1. Ba6ZrSe2S6 [Fm-3m]: vdW-DF3-opt1 formation energy per atom -2.10 eV/atom
2. Ni3Zr8Ge [P422]: r2SCAN+rVV10 formation energy per atom -0.40 eV/atom
3. Cs2GeCl5I [I4mm]: BEEF-vdW formation energy per atom -1.46 eV/atom
4. MgSc2N [P63/mmc]: PBEsol formation energy per atom -1.05 eV/atom
5. Nb4B2SnS [P-6m2]: HSE06 formation energy per atom -0.81 eV/atom
6. Cd2SrRbKS4 [Cm]: PBEsol formation energy per atom -1.19 eV/atom
7. AgYSeS [P3m1]: HSE06 formation energy per atom -1.49 eV/atom
8. ThHfCl8 [I-4m2]: HSE06 formation energy per atom -2.08 eV/atom
9. ordered Cd0.75Hg0.25Se0.25Te0.75 [Pmm2]: PBEsol formation energy per atom -0.36 eV/atom
10. Ni6GeSi2 [P-62m]: PBEsol formation energy per atom -0.52 eV/atom
11. Cs2FrI3Br6 [C2/m]: PBEsol formation energy per atom -1.17 eV/atom
12. FeNaS3 [R-3]: PBEsol formation energy per atom -0.53 eV/atom
13. SnZnCa [F-43m]: HSE06 formation energy per atom -0.47 eV/atom
14. W2Sn2Te5Se3 [Pm]: PBEsol (remark: doubtful: it includes the strain energy of another functional's geometry) formation energy per atom -0.07 eV/atom
15. CuHfGeSi [P4/nmm]: LDA formation energy per atom -0.52 eV/atom
16. BaGeSi [P-6m2]: PBEsol formation energy per atom -0.45 eV/atom